1. MgCd3S3Se in P3m1, trigonal: optB88-vdW calculated E_g^dir 1.032 eV
2. calcium acetylide in P42/mnm, tetragonal: LC-ωPBE calculated E_g^dir 8.666 eV
3. TeSe2 in C2/m, monoclinic: HSE06+D3(BJ) calculated E_g^dir 1.586 eV
4. Ga5AlP2As4 in R3, +3.6% uniaxial strain along [1-100], other dimensions held: HSE06 hybrid DFT calculated E_g^dir 1.268 eV, energy difference ΔE with respect to the unstrained lattice 12.40 meV atom⁻¹, σ (uniaxial, tension positive) 4.840 GPa
5. AlBN2 in P-4m2, tetragonal: HSE06 hybrid DFT calculated E_g^dir 4.512 eV
6. ordered MgSe0.25Te0.75 in R3m, rhombohedral, -1.6% isotropic strain within the (0001) plane: evGW0@r2SCAN calculated E_g^dir 3.595 eV
7. Sb4Se3 in Pnma, orthorhombic, at 2 GPa: mBJ calculated E_g^dir 0.984 eV
8. PbCO2Cl in C2/m, -1% biaxial strain in the (010) plane: SOGGA calculated E_g^dir 2.968 eV
9. Ag2ZnGeSeTe3 in Cm, monoclinic: HSE06 hybrid DFT (remark: doubtful) calculated E_g^dir 0.382 eV
10. Ga2Se2Te in I41md, tetragonal, [001] axis strained uniaxially by -2%: HSEsol calculated E_g^dir 2.704 eV, energy difference ΔE with respect to the unstrained lattice 1.599 meV atom⁻¹, σ (uniaxial, tension positive) -0.827 GPa
11. RbC2O2 in C2/m, monoclinic: TASK calculated E_g^dir 3.446 eV
12. zincblende aluminum arsenide, +0.5% isotropic strain within the (111) plane: r2SCAN meta-GGA calculated E_g^dir 2.528 eV; vs experiment: unstrained AlAs (cubic, F-43m): smallest direct gap = 2.95 eV
13. chalcopyrite copper gallium selenide: HISS calculated E_g^dir 1.966 eV; vs experiment: band gap = 1.68 eV (bulk)
14. Cs2Li2SeTe in P4mm, tetragonal: vdW-DF-cx calculated E_g^dir 2.388 eV
15. ordered Sn0.25Si0.75 in Cm, monoclinic, +3% (001) biaxial strain, out-of-plane dimension fixed: HSE06 hybrid DFT calculated E_g^dir 1.147 eV, energy difference ΔE with respect to the unstrained lattice 23.73 meV atom⁻¹, average in-plane stress (σ_xx + σ_yy)/2 (tensile > 0) 5.098 GPa
16. ordered Sn0.5Ge0.5N in I-42d, tetragonal: DFT (PBEsol) (remark: doubtful: the gap is so narrow that the bands may be crossed or inverted) calculated E_g^dir 0.613 eV